Computed values

At the HSE06 on r2SCAN geometries level, the recoil ejection of HfCl2 from the surface of (-111) surface of monoclinic HfO2, hydroxylated with 2.3 terminal and 2.3 bridging OH groups per nm², after exchange of OH for Cl at 3.1 per nm² (collective kick of the HfCl2 unit (shared ligands in) along the surface normal, outward, 5 Hf–O and 3 Cl–Hf bonds to the surface, Hf at −1.83 Å relative to the highest atom, 1.31 nm² cell, 0 K) (remark: not checked against measurements) shows a ΔE for removal of neutral HfCl2 to infinity (all atoms frozen) of 19.68 eV.